First-principles data

Task: estimate the DFT (r2SCAN) result for MnGeOS in Pbca, no. 61.
Answer: magnetic moment per atom 0.00 μ_B/atom

Q: What does r2SCAN+U give for La2NiRhO6 in C2/m?
A: The magnetic moment per atom is 0.30 μ_B/atom.